DFT results

harmonic transition-state theory on optB88-vdW//rev-vdW-DF2 gives Ru(cyclo-CCHCHCHCHCH)* → Ru* + cyclo-CCHCHCHCHCH* on Ru(0001) (remark: the same calculation in rev-vdW-DF2 missed its lab check on barriers) a log10 of the forward rate constant in s⁻¹ at 200 °C of 9.3, a log10 of the forward rate constant in s⁻¹ at 300 °C of 10.0, a log10 of the forward rate constant in s⁻¹ at 400 °C of 10.4 and a log10(k_rev/s⁻¹) at 300 °C, per site at unit coverages of 10.3.
harmonic transition-state theory on RPBE//rev-vdW-DF2 gives the TiSi2(131) surface step SiCl2F2(ad) → SiCl2F(ad) + F(ad) (Strukturbericht C54, Si/Ti-terminated, cell edges a < b < c) (remark: DFT didn't follow the whole path) a log10 of the forward rate constant in s⁻¹ at 200 °C of 8.0, a log10 of the forward rate constant in s⁻¹ at 300 °C of 8.7, a log10 of the forward rate constant in s⁻¹ at 400 °C of 9.3, a log10(k_rev/s⁻¹) at 300 °C, per site at unit coverages of -5.9 and a log₁₀ of the surface reaction probability per collision from the gas phase at 300 °C of -8.3.
harmonic transition-state theory on RPBE//rev-vdW-DF2 gives the reaction SiHCH3* → CH3* + SiH* on Si-terminated NiSi2(111) a log10 of the forward rate constant in s⁻¹ at 200 °C of -1.5, a log10 of the forward rate constant in s⁻¹ at 300 °C of 0.9, a log10 of the forward rate constant in s⁻¹ at 400 °C of 2.7 and a log10(k_rev/s⁻¹) at 300 °C, per site at unit coverages of -0.7.
harmonic transition-state theory on r²SCAN+rVV10//rev-vdW-DF2 predicts that the dissociation of Al(CH3CH(CH2)CH3)F2* into Al(CH3CH(CH2)CH3)F* and F* on Al-terminated Al3Ta(110) (remark: the same calculation in rev-vdW-DF2 missed its lab check on barriers) has a log10 of the forward rate constant in s⁻¹ at 200 °C of 4.0, a log10 of the forward rate constant in s⁻¹ at 300 °C of 5.6, a log10 of the forward rate constant in s⁻¹ at 400 °C of 6.8, a log10(k_rev/s⁻¹) at 300 °C, per site at unit coverages of 12.3 and a log₁₀ of the surface reaction probability per collision from the gas phase at 300 °C of 0.0.
harmonic transition-state theory on optB88-vdW//rev-vdW-DF2 predicts that CO2* → CO* + O* on Rh(211) (remark: the same calculation in rev-vdW-DF2 missed its lab check on barriers) has a log10 of the forward rate constant in s⁻¹ at 200 °C of 7.1, a log10 of the forward rate constant in s⁻¹ at 300 °C of 8.2, a log10 of the forward rate constant in s⁻¹ at 400 °C of 8.9, a log10(k_rev/s⁻¹) at 300 °C, per site at unit coverages of 0.7 and a log₁₀ of the surface reaction probability per collision from the gas phase at 300 °C of -3.0.
harmonic transition-state theory on r²SCAN+rVV10//rev-vdW-DF2 predicts that the surface step TiF* + H* → Ti* + HF* on TiN(100) terminated by both N and Ti (remark: the same calculation in rev-vdW-DF2 missed its lab check on barriers; a structure isn't fully relaxed; freeing the products takes more than this barrier; a reactant or product has no intact minimum) has a base-10 logarithm of the per-site forward rate constant in s⁻¹ at 200 °C and unit coverages of -10.6, a base-10 logarithm of the per-site forward rate constant in s⁻¹ at 300 °C and unit coverages of -6.4 and a base-10 logarithm of the per-site forward rate constant in s⁻¹ at 400 °C and unit coverages of -3.5.
harmonic transition-state theory on rev-vdW-DF2 predicts that the reaction TaI2* + H* → TaI* + HI* on N-terminated ε-TaN(10-11) (remark: this method missed its lab check on barriers; no saddle, and the path may rise further) has a base-10 logarithm of the per-site forward rate constant in s⁻¹ at 200 °C and unit coverages of -18.2, a base-10 logarithm of the per-site forward rate constant in s⁻¹ at 300 °C and unit coverages of -12.7, a base-10 logarithm of the per-site forward rate constant in s⁻¹ at 400 °C and unit coverages of -8.7 and a log10(k_rev/s⁻¹) at 300 °C, per site at unit coverages of 7.2.
harmonic transition-state theory on rev-vdW-DF2 gives CH3CHC(C)O* → CH2CHC(C)O* + H* on Mo(321) (remark: this method missed its lab check on barriers) a log10 of the forward rate constant in s⁻¹ at 200 °C of 10.4, a log10 of the forward rate constant in s⁻¹ at 300 °C of 10.9, a log10 of the forward rate constant in s⁻¹ at 400 °C of 11.2 and a log10(k_rev/s⁻¹) at 300 °C, per site at unit coverages of 3.5.
harmonic transition-state theory on RPBE//rev-vdW-DF2 predicts that splitting of chemisorbed CH3NH2 into adsorbed CH2NH2 and a hydrogen adatom on Si-terminated Mo3Si(110) has a log10 of the forward rate constant in s⁻¹ at 200 °C of -3.4, a log10 of the forward rate constant in s⁻¹ at 300 °C of -0.6, a log10 of the forward rate constant in s⁻¹ at 400 °C of 1.3, a log10(k_rev/s⁻¹) at 300 °C, per site at unit coverages of 4.0 and a log₁₀ of the surface reaction probability per collision from the gas phase at 300 °C of -13.0.
harmonic transition-state theory on optB88-vdW//rev-vdW-DF2 gives splitting of chemisorbed AlCl3 into adsorbed AlCl2 and a chlorine adatom on Al-terminated Al3Ti(110) (remark: the same calculation in rev-vdW-DF2 missed its lab check on barriers) a log10 of the forward rate constant in s⁻¹ at 200 °C of 10.1, a log10 of the forward rate constant in s⁻¹ at 300 °C of 10.6, a log10 of the forward rate constant in s⁻¹ at 400 °C of 10.9, a log10(k_rev/s⁻¹) at 300 °C, per site at unit coverages of 11.9 and a log₁₀ of the surface reaction probability per collision from the gas phase at 300 °C of 0.0.
harmonic transition-state theory on rev-vdW-DF2 predicts that the dissociation of SiHN(C(CH3)(NCH3))(CH3)* into Me-amd* and SiH* on Ir(111) (Me-amd: N,N'-dimethylacetamidinate) (remark: this method missed its lab check on barriers) has a log10 of the forward rate constant in s⁻¹ at 200 °C of 10.9, a log10 of the forward rate constant in s⁻¹ at 300 °C of 11.4, a log10 of the forward rate constant in s⁻¹ at 400 °C of 11.6 and a log10(k_rev/s⁻¹) at 300 °C, per site at unit coverages of 8.0.
harmonic transition-state theory on r²SCAN+rVV10//rev-vdW-DF2 gives the reaction ring-C6* → chain-C6* on Al/Ni-terminated NiAl(110) (chain-C6: a chain of bare carbon atoms, ring-C6: a ring of bare carbon atoms) (remark: the same calculation in rev-vdW-DF2 missed its lab check on barriers) a log10 of the forward rate constant in s⁻¹ at 200 °C of 7.8, a log10 of the forward rate constant in s⁻¹ at 300 °C of 8.8, a log10 of the forward rate constant in s⁻¹ at 400 °C of 9.6 and a log10 of the reverse rate constant in s⁻¹ at 300 °C of -5.9.